DFT results

SrHfO3 (Pnma), (010) surface, ending in SrO over O, from the bulk band edges by r²SCAN => electron affinity χ -0.41 eV
sodium yttrium oxide (NaYO2) (C2/c), (001) surface plane, top layer O, then NaY, from the bulk band edges by r²SCAN => electron affinity χ -0.17 eV
Sr4IrO6 (R-3c), (10-11) surface, ending in Sr over 2 O, from the bulk band edges by r²SCAN => electron affinity χ 2.94 eV
magnesium dimolybdate (MgMo2O7) (P21/c), (001) surface plane, top layer O, then O and MgO2, from the bulk band edges by HSE06 => electron affinity χ 3.48 eV